DFT results

[rev-vdW-DF2] chromium tribromide (space group R-3, No. 148), [1-100] axis strained uniaxially by -0.5%: net magnetic moment μ = 0.75 μB per atom; vs experimental value: unstrained CrBr3 (R-3): saturation moment per atom 0.75 μB